First-principles data

We ran r²SCAN on a normal Si-Si bond with added sulfur near the Si(001)/SiO2 interface in model 2 (1.9 Å deep in Si, measured from interface 1) (remark: one site in one model; not checked against measurements) and found that its E_bind of S (isolated-atom reference, positive = stable against loss of the atom), same charge +2 with and without the atom is 3.97 eV and its E_bind of S (isolated-atom reference, positive = stable against loss of the atom), same charge +1 with and without the atom is 4.12 eV.
When Ba/Ta co-substituted Pca2₁ Hf0.5Zr0.5O2 (Ba on 6.25% of cation sites, Ta on 12.5% of cation sites) (σ = 0, single SQS configuration, Hf13Zr13Ta4Ba2O64) is calculated with HSE (remark: not checked against measurements), the calculated band gap (counting any defect levels) is 4.73 eV.